{"formula": "α-WCl6", "case": "at 6 GPa", "xc": "r²SCAN+rVV10", "remark": "doubtful", "average electron effective mass [m_e]": 0.93}